DFT results

Task: estimate the DD-RSH-CAM result for Cs4Au2BiP (Amm2).
Answer: computed smallest direct gap 1.665 eV

Q: What does rVV10 give for C4Cl4S3 (P-1)?
A: The hole mass (harmonic mean over directions) is 3.362 m_e.

Q: What does DFT-LDA give for cyclododecasulfur (S) (at 6 gigapascals)?
A: The computed smallest direct gap is 1.516 eV.

Task: estimate the r²SCAN result for Ag4Au5Zn (P2/m).
Answer: density 14.41 g/cm³, mean distance to the nearest neighbour 2.798 Å, lattice constant a 7.148 Å, lattice constant b 2.898 Å, lattice constant c 8.460 Å and β of the conventional cell 103.0 °